According to harmonic transition-state theory on RPBE//rev-vdW-DF2, the reaction HCOOH* → CHOH* + O* on Mo(110) precovered with 1.7 C6H6 per nm² (1.75 nm² cell) (remark: the barrier may be too high, as the path starts above the reactants' lowest state; any barrier to entering the layer is left out) has a log₁₀ of the reaction probability per gas-surface collision at 300 °C, without blocking by the layer of -2.6.